DFT results

| Compound | Space group | Theory | Mean electron effective mass [m_e] |
|---|---|---|---|
| trigonal KZnRuCl₆ | P312 | r2SCAN+rVV10 | 21.00 |
| RaGaH5 | P21 | r2SCAN meta-GGA | 0.68 |